Relaxed structures from a DFT study of the aqueous cleavage of the Si-N bond of Si(OPO(OH)2)(OH)2-NHSiH3 (a cluster model of nitride in phosphoric acid) by F⁻ with NH4⁺; 3 further explicit waters, its parts already together

They can include metastable forms and fragments. Learned potentials proposed many of the starting structures.

The reactants' complex (1 F, 18 H, 2 N, 9 O, 1 P and 2 Si atoms, singlet), relaxed in B3LYP-D4 in a continuum of water:
33
pbc="F F F"
O 1.502 -1.58 -1.398
P 0.523 -1.546 -0.258
O -0.631 -2.518 -0.315
O 1.237 -1.789 1.139
O -0.044 -0.061 -0.187
Si -0.692 0.983 0.918
O 0.509 1.641 1.793
O -1.422 2.047 -0.1
N -1.79 0.265 1.991
Si -1.554 -0.094 3.675
F -2.702 -1.903 -1.345
N -1.91 0.55 -2.57
O 0.654 -0.097 -3.55
O 2.851 0.308 1.513
O 3.551 0.226 -1.082
H -1.812 -2.175 -0.897
H 1.941 -1.111 1.356
H 1.418 1.25 1.729
H -2.045 2.696 0.258
H -2.687 -0.028 1.601
H -0.261 -0.785 3.898
H -1.561 1.131 4.517
H -2.669 -0.973 4.101
H -2.532 0.916 -3.298
H -0.96 0.356 -2.972
H -1.823 1.236 -1.801
H -2.299 -0.331 -2.187
H 1.234 0.678 -3.598
H 1.01 -0.636 -2.801
H 3.229 0.382 0.594
H 3.594 0.356 2.133
H 3.311 1.026 -1.575
H 2.832 -0.423 -1.282

The products' complex (1 F, 18 H, 2 N, 9 O, 1 P and 2 Si atoms, singlet), relaxed in B3LYP-D4 in a continuum of water:
33
pbc="F F F"
O 1.007 -2.521 -0.455
P 0.079 -1.501 -1.043
O 0.703 -0.234 -1.587
O -0.785 -2.221 -2.164
O -1.009 -1.101 0.062
Si -1.457 0.208 0.986
O -0.258 0.84 1.789
O -2.342 1.222 0.059
N 1.821 1.481 0.288
Si 1.794 3.227 -0.19
F -2.555 -0.442 1.984
N 0.553 -3.114 2.191
O -1.143 1.554 -2.362
O -2.47 -0.6 -3.405
O 1.05 -0.691 3.49
H 0.534 -0.08 2.881
H -1.425 -1.62 -2.659
H 1.033 1.255 0.998
H -1.963 1.472 -0.82
H 1.591 0.836 -0.509
H 2.196 3.995 1.005
H 2.747 3.397 -1.305
H 0.405 3.507 -0.595
H 0.738 -2.927 1.17
H 0.743 -2.241 2.746
H -0.428 -3.388 2.315
H 1.152 -3.876 2.524
H -0.347 0.993 -2.163
H -0.818 2.391 -2.727
H -2.08 0.279 -3.184
H -2.416 -0.671 -4.37
H 0.632 -0.602 4.36
H 2.717 1.175 0.688

An intermediate (1 F, 18 H, 2 N, 9 O, 1 P and 2 Si atoms, singlet), relaxed in B3LYP-D4 in a continuum of water:
33
pbc="F F F"
O 2.253 -2.076 1.104
P 1.01 -1.723 0.345
O 1.188 -1.305 -1.099
O 0.023 -2.973 0.436
O 0.206 -0.588 1.114
Si -0.282 0.996 0.92
O -0.526 1.86 2.316
O -0.756 1.546 -0.585
N -2.148 0.38 1.123
Si -3.457 1.491 0.574
F 1.306 1.576 0.715
N 3.067 0.682 -1.417
O 4.395 -0.436 0.814
O -2.321 -2.112 -0.508
O -1.101 -0.627 -2.407
H -1.21 0.232 -1.955
H -0.89 -2.768 0.079
H 0.235 2.389 2.598
H -0.074 2.032 -1.072
H -2.276 0.139 2.112
H -3.059 2.883 0.856
H -3.673 1.252 -0.865
H -4.676 1.145 1.339
H 2.307 -0.045 -1.438
H 3.58 0.709 -2.303
H 2.653 1.598 -1.221
H 3.703 0.417 -0.63
H 3.624 -1.04 0.98
H 4.45 0.127 1.6
H -3.058 -2.678 -0.781
H -2.014 -1.628 -1.321
H -0.229 -0.931 -2.046
H -2.251 -0.521 0.621

An intermediate (1 F, 18 H, 2 N, 9 O, 1 P and 2 Si atoms, singlet), relaxed in B3LYP-D4 in a continuum of water:
33
pbc="F F F"
O 2.33 0.478 0.232
P 1.745 -0.99 0.206
O 2.007 -1.623 1.525
O 2.486 -1.778 -0.957
O 0.262 -0.914 -0.194
Si -0.823 -0.933 -1.658
O -1.095 0.715 -1.356
O 0.529 -1.299 -2.601
N -1.789 -2.136 -0.896
Si -1.594 -2.859 0.66
F -1.83 -0.885 -3.047
N -0.945 1.499 1.448
O 0.402 -0.225 3.292
O 0.742 3.755 0.92
O 1.161 2.213 -1.338
H -1.045 1.1 0.496
H 1.931 -1.714 -1.789
H 0.301 1.734 -1.458
H 0.358 -1.426 -3.545
H -2.603 -2.444 -1.426
H -1.67 -1.891 1.782
H -0.33 -3.624 0.806
H -2.719 -3.82 0.82
H -1.872 1.72 1.823
H -0.383 2.373 1.371
H 1.022 -0.766 2.746
H -0.463 0.828 2.087
H 0.976 0.319 3.853
H -1.778 1.107 -1.921
H 0.284 4.591 0.746
H 0.944 3.382 0.033
H 1.946 1.131 -0.433
H 1.513 2.381 -2.225
